DFT results

crystal  space group  case  theory  work function [eV]
Fe4Rh5Zn  P4/mmm  (110) surface, 4.2-Å-thick slab  GGA-PBEsol  4.9
Ba2Cu2BiS5  C2/m  (010) surface, 4.0-Å-thick slab  optB88-vdW  4.4
HfZr2TiTe8  P2/m  nanosheet, 2-layer  r²SCAN+SOC  5.0
La2Ni3Ge  P-6m2  (11-20) surface, 4.1-Å-thick slab  r²SCAN  3.6